Calculated properties

Task: estimate the r2SCAN+rVV10 result for the etch step (*O)3SiF + H2O(g) → (*O)2SiF(OH) + *OH (H2O breaking the Si-O back bond; biaxially strained by -2%) on hydroxylated α-cristobalite SiO₂(101) (4.9 OH/nm², single silanols) (1.57 nm² cell) (remark: this method missed its lab check on barriers; a higher saddle may lie on the way).
Answer: E_act (adsorbed reactants → TS) 1.77 eV, relative TS energy (separated reactants = 0) 1.06 eV and back-reaction barrier 1.14 eV

Q: What does RPBE//r2SCAN+rVV10 give for the reaction N-H* + SiH2I2 → N-SiH2I* + HI (first ligand exchange) on β-Si₃N₄(0001) bearing 6.0 NH₂ groups and 6.0 NH groups per nm² (1.50 nm² cell) (remark: r2SCAN+rVV10 missed its lab check on barriers)?
A: The Ea,fwd, largest local-minimum-to-saddle rise is 0.10 eV and the reverse activation energy, taken as the largest rise from a minimum to a saddle point is 0.30 eV.